With r²SCAN, we obtain for S at the Σ5 (001) twist grain boundary in fcc Rh (substituting for Rh, 2.77 solute atoms per nm²) (remark: the solute changed the boundary's structure) a minimum S–Rh separation of 2.20 Å, a QTAIM (Bader) atomic charge of the S solute of -0.29 e and a grain boundary expansion relative to the clean boundary, measured along the boundary normal of 0.00 Å.